Computed values

amorphous InGaZnO4 quenched at 3 K/ps, O atom (bonded to 1 Ga and 3 Zn; 3.16 Å from the defect) at interstitial H (charge -1; as a hydroxyl; nearest metals Zn at 2.5 Å, Ga at 2.7 Å, Ga at 2.8 Å, Zn at 2.8 Å and In at 2.9 Å)
functional: r²SCAN
remark: such values missed their lab check; a learned potential made the glass; metals trap two of the electrons, and in HSE06 such forms are almost never as stable as charge +1
electric quadrupole coupling constant C_Q of the O-17 nucleus: 2.54 MHz
asymmetry η_Q of the quadrupole coupling tensor: 0.53